First-principles data

Sc2AlGaO6 (space group R3) by PBE0 (remark: doubtful: it includes the strain energy of another functional's geometry) -> ΔE_mix vs. R3c ScAlO3 and R3c ScGaO3 4.343 meV per atom